DFT results

Formula; Case; Theory; Remark; O 1s binding energy shift in the initial-state approximation, relative to the O mean in the pristine film [eV]; O 1s binding energy shift without final-state effects, relative to the same atom in the absence of the defect [eV]
amorphous-phase InGaZnO4; "O atom (bonded to 2 In and 1 Ga; 3.34 Å from the defect) at interstitial H (charge +1; as a hydroxyl; nearest metals Ga at 2.5 Å, In at 2.7 Å, In at 2.8 Å, Ga at 3.1 Å and In at 3.1 Å)"; r2SCAN; "not checked against measurements; a learned potential made the glass; without the cell's charged background, about 0.2 eV higher per unit of positive charge; with the core hole its sign may differ"; -0.15; 0.01